Computed values

formula & symmetry & system & method & remark & result \\
\hline
Cs$_{2}$ZnSnTe$_{3}$Se & Cm & - & HSE06 & - & density 4.960 g/cm³; average nearest-neighbor distance ⟨d$_{NN}$⟩ 2.893 Å; lattice parameter a 7.279 Å; cell length b 12.74 Å; unit cell dimension c 7.512 Å; β (conventional cell) 118.8 degrees \\
Nb-W compound NbW & P4/nmm & - & HSE06 & - & DOS near E$_{F}$ (about ±0.2 eV) 0.546 states/eV per atom \\
TiWCoPt & Pmmm & Ta substituting for Ti, 1 in 8 & LDA & - & DOS near E$_{F}$ (about ±0.4 eV) 0.887 states/eV per atom \\
magnesium silver indium selenide MgAgInSe$_{3}$ & Cm & (010) surface, 8.5 Å thick layer & HSE06 & - & average nearest-neighbor distance ⟨d$_{NN}$⟩ 2.546 Å; slab thickness d between the centres of the outermost atoms 7.180 Å; smallest interatomic separation 2.507 Å \\
Mg-Ru-In compound MgRuIn$_{2}$ & Cmcm & - & SevenNet-0 (machine-learned potential) & without LO-TO splitting & maximum zone-center phonon frequency (no LO-TO splitting) 191 cm^-1 \\
Zr-Ti-Pt-Pd compound ZrTiPt$_{2}$Pd$_{4}$ & P4/mmm & - & r2SCAN+SOC & - & mixing enthalpy with respect to P4/mmm ZrPtPd$_{2}$ and P4/mmm TiPtPd$_{2}$ 5.830 meV/atom \\
bismuth telluride & Pnma & freestanding sheet, 1-layer slab & rVV10 & - & cleavage energy E$_{cl}$ 0.40 J/m^2 \\
W2TiMoSi4 & Pmm2 & neutral Ti vacancy (next to 6 Si, 2 Ti and 4 W), 32-atom cell, from the pure elements & PBEsol & - & defect formation enthalpy ΔH$_{f}$ 2.28 eV \\
Y$_{8}$P$_{3}$S$_{4}$ & C2/m & - & r2SCAN & - & lattice parameter a 11.11 Å; cell length b 11.13 Å; unit cell dimension c 7.860 Å \\
HfNbCSn & - & (10$\bar{1}$0) thin film, film thickness ~8 Å & PBEsol & - & DOS near E$_{F}$ (about ±0.2 eV) 0.716 states/eV per atom \\
MoVS$_{3}$Se & Pmm2 & neutral vanadium vacancy (Vac$_\text{V}$) (next to 2 S and 4 Se), calculated in a cell of 24 atoms & rVV10 & - & DOS near E$_{F}$ (about ±0.4 eV) 0.603 states/eV per atom \\
Pd-Au-Ag compound Pd$_{6}$Au$_{2}$Ag & C2/m & (100) surface, 8.4 Å thick layer & HSE06 & doubtful: it includes the strain energy of another functional's geometry & E$_{surf}$ 1.49 J/m^2 \\
Nb-Sn compound NbSn$_{5}$ & Pmma & - & BLYP & - & DOS near E$_{F}$ (about ±0.4 eV) 0.479 states/eV per atom \\
NiS$_{6}$F$_{2}$ & P$\bar{1}$ & - & rev-vdW-DF2 & - & mean atomic volume 18.6 Å³ per atom \\
La$_{6}$CN$_{2}$O$_{3}$ & C2/m & neutral La self-interstitial (La$_\text{i}$), calculated in a cell of 36 atoms & OFR2 & - & DOS near E$_{F}$ (about ±0.4 eV) 0.333 states/eV per atom \\
Sr$_{2}$AgGeSi$_{2}$ & Fmmm & neutral Ge-on-Si antisite defect (GeSi), calculated in a cell of 24 atoms & HSE06 & - & DOS near E$_{F}$ (about ±0.4 eV) 0.145 states/eV per atom \\
RbCaBrI$_{2}$ & P2$_{1}$/m & (010) surface, 9.2 Å thick layer & PBEsol & - & EA 2.22 eV \\
barium lead chloride BaPbCl$_{4}$ & P4/mmm & (101) surface, 4.1 Å thick layer & HSE06 & - & EA 3.43 eV \\
hafnium tantalum tin sulfide Hf$_{2}$TaSnS$_{8}$ & P3m1 & neutral Sn-on-Hf antisite defect (SnHf) (site 1 of 2), 48-atom supercell, elemental reference states & r2SCAN+SOC & doubtful: it includes the strain energy of another functional's geometry & defect formation enthalpy ΔH$_{f}$ 4.50 eV \\
La2AgF8 & C2/m & - & PBEsol & - & mean atomic volume 16.7 Å³ per atom \\
Zn$_{6}$SeTe$_{5}$ & Pm & - & HSE06 & - & computed widest gap in the density of states around E$_{F}$ 1.905 eV; computed energy gap between occupied and unoccupied states 1.905 eV \\
Ru3CoRh2Al6 & Cmmm & - & PBEsol & doubtful: it relaxed to a cell whose proportions differ from the given one's by over 8% & mean atomic volume 12.9 Å³ per atom \\
Ta2Nb2Ir & Fmmm & - & r2SCAN & - & DOS near E$_{F}$ (about ±0.4 eV) 0.637 states/eV per atom \\
Hf2Pd3Ag & P4mm & (110) surface, 7.3 Å film & r2SCAN & - & work function φ 4.24 eV \\